Computed values

Within HSE06, SrCoPdO6 (P312) is found to have a magnetic moment per atom of 0.33 μB/atom.

Within r2SCAN+SOC, C10H24N2NiO6 (C2) is found to have a magnetic moment per atom of 0.05 μB/atom.

Within HSE06, Ca1 Co2 Ge2 (I4/mmm) (constrained to the CaCo2Sn2 lattice) (remark: doubtful: the cell isn't fully relaxed) is found to have a magnetic moment per atom of 0.75 μB/atom.

In the lab, unstrained FePt3 (disordered fcc, Fm-3m) shows a saturation moment per atom of 1 μB (disordered by cold working, low temperature). L12 FePt3 (Pm-3m) (+1.6% biaxial strain in the (001) plane) was studied in SCAN+rVV10 (remark: not the ground state), where its magnetic moment per atom equals 1.14 μB/atom.

In experiments on LaFeO3 (orthorhombic perovskite, Pnma), the saturation moment per atom is 0.0088 μB (single crystal, in a saturating field, weak ferromagnetic moment of canted antiferromagnet, bulk). Within SOGGA, LaFeO3 (R-3c) is found to have a magnetic moment per atom of 0.57 μB/atom.

Within PBEsol, Mn1 Sb2 Tb1 (P4/nmm) (biaxially strained by +1.2% in the (001) plane) is found to have a magnetic moment per atom of 1.44 μB/atom.

Cs2RbFeF6 (I4/m) (spins alternating (101) planes) was studied in PBEsol, where its magnetic moment per atom equals 0.00 μB/atom.

Within HSE06, O2 Rb1 Sm1 (R-3m) (uniaxial ε_[0001] = +1.5%, ε_⊥ = 0) is found to have a magnetic moment per atom of 1.25 μB/atom.

Within rSCAN, BaSc2FeO6 (R-3) is found to have a magnetic moment per atom of 0.20 μB/atom.

Co1 P2 U1 (P4/nmm) was studied in r2SCAN, where its magnetic moment per atom equals 0.65 μB/atom.

Co5 Cr1 (P4/mmm) was studied in mBEEF, where its magnetic moment per atom equals 1.33 μB/atom.

Within r2SCAN, Fe3B2 (P4/mbm) (at 6 GPa) is found to have a magnetic moment per atom of 1.33 μB/atom.